DFT results

[r2SCAN on HSE06 geometries] theta-aluminum(III) oxide, V(Al)–V(O) complex, charge state 0, S = 1/2, at the Al site coordinated by 4 O (average distance 1.77 Å) and the O site coordinated by 3 Al (average distance 1.83 Å), approximately Cs symmetry: net unpaired spin on all aluminum atoms combined = -0.01 electrons, net unpaired spin on all oxygen atoms combined = 1.01 electrons